orthorhombic AgLi₃O₄ in Pmmm | PBEsol | V/N 12 Å³ per atom
cubic MoV in Fd-3m | PBEsol | V/N 14 Å³ per atom
tetragonal Pt₅CrP in P4/mmm, neutral V_Pt center (11-fold site), 28-atom cell | N12 | DOS near E_F (about ±0.4 eV) 0.731 states/eV per atom | spin polarisation of the electronic states near the Fermi level 65.74 % | total magnetization of the cell 12.86 μB | maximum local spin moment 2.907 μB
tetragonal AuNb₃ in P4/mmm, Cd_Au center, 1 in 8 | MS-PBEl (remark: doubtful: it includes the strain energy of another functional's geometry) | substitution energy E_sub 0.9 eV
KAg3ZrSe3S in R3m | PBEsol | formation energy per atom -0.7 eV atom⁻¹
tetragonal Cu₂Pt₉Ta in P4/mmm, Mo_Ta center, 1 in 4 | PBEsol | DOS near E_F (about ±0.4 eV) 0.885 states/eV per atom
tetragonal GaZn₂PN₄(100) surface in I-4, 11.1 Å film | HSE06 (remark: doubtful: it includes the strain energy of another functional's geometry) | E_surf 2.9 J/m2
monoclinic Au₆Pd₂Cr(010) surface in C2/m, 6.0 Å film | WC (remark: not the ground state) | magnetic moment 0.5 μB per atom
tetragonal Zn₂PtTa in P4mm | PBEsol | lowest zone-centre optic mode frequency (negative when imaginary) 105.1 1/cm
monoclinic Ru₂CaS₄O₂ in C2 | PBEsol | DOS near E_F (about ±0.4 eV) 0.636 states/eV per atom
Ta2MoO6 in P42/mnm, (001) surface, 17.0 Å film | r²SCAN | E_vac − E_F 3.5 eV
monoclinic Ga₂In₅AsSb₆ in Cm, neutral V_Ga center (next to 4 Sb), 42-atom cell, from the pure elements | GAM (remark: doubtful: it includes the strain energy of another functional's geometry) | formation energy 1.9 eV